PET-OMAD-S (machine-learned potential) predicts that gray As (R3̄m, no. 166) (remark: doubtful: it includes the strain energy of another functional's geometry) has an energy relative to the Cmce phase of -34.67 meV per atom.
WC gives Bi-II (remark: doubtful: it includes the strain energy of another functional's geometry) an energy relative to the Cmce phase of -14.00 meV per atom.
PET-OMat-S (machine-learned potential) gives Ga (Cmcm, no. 63) an energy relative to the Cmce phase of 13.42 meV per atom.
rVV10 predicts that romarchite (SnO) has an energy relative to the Cmce phase of -116.4 meV per atom.
PET-MAD-S 1.6 (machine-learned potential) gives ZrTe2 (Cmc21) (remark: doubtful: it includes the strain energy of another functional's geometry) an energy relative to the Cmce phase of -4.97 meV per atom.